DFT results

When Rb2KLaBr6 (P2_1/c) is calculated with r2SCAN+rVV10, the band centre from the valence band top (filled shells, La 4f) is -0.39 eV, the electrons per atom (filled shells, Br 4p) is 5.6 and the band centre from the valence band top (filled shells, Br 4p) is -0.67 eV.
We ran r2SCAN+rVV10 on Cs2Pd3US6 (Fmmm) and found that its band centre from the valence band top (filled shells, U 5f) is -0.92 eV, its electrons per atom (filled shells, S 3p) is 4.6 and its band centre from the valence band top (filled shells, S 3p) is -3.31 eV.
When RbTlGeSeS2 (C2/m) is calculated with r2SCAN+rVV10, the band centre from the valence band top (filled shells, Ge 4s) is -9.85 eV, the electrons per atom (filled shells, Ge 4p) is 2.2, the electrons per atom (filled shells, Se 4p) is 4.6, the band centre from the valence band top (filled shells, Se 4p) is -1.65 eV, the electrons per atom (filled shells, S 3p) is 4.7 and the band centre from the valence band top (filled shells, S 3p) is -2.34 eV.
We ran r2SCAN+rVV10 on RbPuTe2 (R-3m) and found that its band centre from the valence band top (filled shells, Te 5s) is -10.70 eV, its electrons per atom (filled shells, Te 5p) is 4.6 and its band centre from the valence band top (filled shells, Te 5p) is -2.34 eV.
We ran r2SCAN+rVV10 on InSCl (P2_1/c) and found that its band centre from the valence band top (filled shells, Cl 3p) is -2.53 eV.
When C18H14ClP (P-1) is calculated with r2SCAN+rVV10, the band centre from the valence band top (filled shells, Cl 3p) is -3.47 eV.
When KGaSe3 (P1) is calculated with r2SCAN+rVV10, the band centre from the valence band top (filled shells, Se 4p) is -2.29 eV.
We ran r2SCAN+rVV10 on Tl2CdBr2Cl2 (Ama2) and found that its band centre from the valence band top (filled shells, Br 4p) is -1.68 eV, its electrons per atom (filled shells, Cl 3p) is 5.5 and its band centre from the valence band top (filled shells, Cl 3p) is -2.25 eV.
We ran r2SCAN+rVV10 on Ba3As2S7 (C2/c) and found that its band centre from the valence band top (filled shells, S 3p) is -1.95 eV.
When Rb3PbCr2Br9 (Cm) is calculated with r2SCAN+U+rVV10, the band centre from the valence band top (filled shells, Cr 3d) is -2.16 eV, the electrons per atom (filled shells, Br 4p) is 5.6 and the band centre from the valence band top (filled shells, Br 4p) is -3.06 eV.
When K3Sc2NpTe6 (C2/m) is calculated with r2SCAN+rVV10, the band centre from the valence band top (filled shells, Np 5f) is -0.51 eV, the electrons per atom (filled shells, Te 5s) is 1.7, the band centre from the valence band top (filled shells, Te 5s) is -10.65 eV, the electrons per atom (filled shells, Te 5p) is 4.8 and the band centre from the valence band top (filled shells, Te 5p) is -2.25 eV.
We ran r2SCAN+rVV10 on HgGa2Te3Se (P1) and found that its band centre from the valence band top (filled shells, Te 5s) is -10.85 eV, its electrons per atom (filled shells, Te 5p) is 4.4, its band centre from the valence band top (filled shells, Te 5p) is -2.29 eV, its electrons per atom (filled shells, Se 4p) is 4.6 and its band centre from the valence band top (filled shells, Se 4p) is -2.73 eV.
When LiTl2MnBr5 (Cmc2_1) is calculated with r2SCAN+U+rVV10, the band centre from the valence band top (filled shells, Br 4p) is -2.20 eV.
We ran r2SCAN+rVV10 on CsUTe6 (Pnma) and found that its band centre from the valence band top (filled shells, Te 5s) is -10.98 eV, its electrons per atom (filled shells, Te 5p) is 4.2 and its band centre from the valence band top (filled shells, Te 5p) is -2.56 eV.
We ran r2SCAN+rVV10 on RbPaI6 (C2/m) and found that its band centre from the valence band top (filled shells, I 5p) is -1.59 eV.
We ran r2SCAN+rVV10 on Sr3Ga2Sb4 (C2/c) and found that its band centre from the valence band top (filled shells, Sb 5p) is -2.29 eV.
We ran r2SCAN+rVV10 on CsLiLaCl5 (C2/c) and found that its band centre from the valence band top (filled shells, Cl 3p) is -0.80 eV.
When RbKCeCl6 (P-31c) is calculated with r2SCAN+rVV10, the band centre from the valence band top (filled shells, Ce 4f) is -0.60 eV, the electrons per atom (filled shells, Cl 3p) is 5.5 and the band centre from the valence band top (filled shells, Cl 3p) is -0.86 eV.
We ran r2SCAN+rVV10 on NaAgPbBr4 (Imma) and found that its band centre from the valence band top (filled shells, Br 4p) is -1.98 eV.
When Rb2SrSnBr6 (P2_1/c) is calculated with r2SCAN+rVV10, the band centre from the valence band top (filled shells, Br 4p) is -1.92 eV.
We ran r2SCAN+rVV10 on Tl2MgHgI6 (R3) and found that its band centre from the valence band top (filled shells, I 5p) is -1.57 eV.
We ran r2SCAN+rVV10 on Ba5Ga4Se10 (Fmm2) and found that its band centre from the valence band top (filled shells, Se 4p) is -1.81 eV.
We ran r2SCAN+rVV10 on KAgPaTe3 (Cmcm) and found that its band centre from the valence band top (filled shells, Pa 5f) is -0.68 eV, its electrons per atom (filled shells, Te 5s) is 1.7, its band centre from the valence band top (filled shells, Te 5s) is -11.06 eV, its electrons per atom (filled shells, Te 5p) is 4.5 and its band centre from the valence band top (filled shells, Te 5p) is -2.52 eV.
When Rb2Pt3PuS6 (Fmmm) is calculated with r2SCAN+rVV10, the band centre from the valence band top (filled shells, Pu 5f) is -0.84 eV, the electrons per atom (filled shells, S 3p) is 4.5 and the band centre from the valence band top (filled shells, S 3p) is -2.80 eV.
We ran r2SCAN+rVV10 on Ba2Sb2Se5 (P21) and found that its band centre from the valence band top (filled shells, Se 4p) is -2.21 eV.
We ran r2SCAN+rVV10 on AuAlTe2 (Ibam) and found that its band centre from the valence band top (filled shells, Te 5p) is -2.79 eV.
When MnInBr3 (Pnma) is calculated with r2SCAN+U+rVV10, the band centre from the valence band top (filled shells, Br 4p) is -2.88 eV.
When wurtz-kesterite copper zinc silicon sulfide is calculated with r2SCAN meta-GGA, the band centre from the valence band top (filled shells, S 3p) is -4.23 eV.
We ran r2SCAN+rVV10 on CsPaH2Cl8 (P-1) and found that its band centre from the valence band top (filled shells, H 1s) is -4.59 eV, its electrons per atom (filled shells, Cl 3p) is 5.3 and its band centre from the valence band top (filled shells, Cl 3p) is -1.17 eV.
We ran r2SCAN+rVV10 on LiTl2HgBr5 (Cmc2_1) and found that its band centre from the valence band top (filled shells, Br 4p) is -1.99 eV.
We ran r2SCAN+rVV10 on TlAgI2 (I4/mcm) and found that its band centre from the valence band top (filled shells, I 5p) is -1.97 eV.
We ran r2SCAN+rVV10 on NaBaSbSe3 (P2_1/c) and found that its band centre from the valence band top (filled shells, Se 4p) is -1.59 eV.